Computed values

According to transition-state theory on optB88-vdW//r2SCAN+rVV10, the reaction [C6H13S]* + Mo(CO)6 → [C6H13S]Mo(CO)5* + CO at a full inhibitor layer of hexanethiol (bound by HexSH → C6H13S* + ½ H2; 5.9 per nm²) on bare Mo(110) surface (1.54 nm² cell, gas at 10 Pa) (remark: not checked against measurements; from a constrained structure, not a true saddle; the top may be a constrained point on the way into the layer; with estimated vibrations) has a log10 of the rate constant of the reaction from the adsorbed state in s⁻¹ (250 °C) of -48.4.
At the r2SCAN+rVV10 level, W(CO)6 adsorbed on a full inhibitor layer of aniline (bound by aniline → C6H6N* + ½ H2; 2.7 per nm²), less one molecule per cell, on bare W(110) (1.48 nm² cell) shows a shortest distance from the molecule's O to the surface's W of 2.24 Å, a height of the precursor's W above the undisturbed layer's top heavy atom of 2.9 Å and a net Bader charge of the adsorbed molecule of -0.30 e.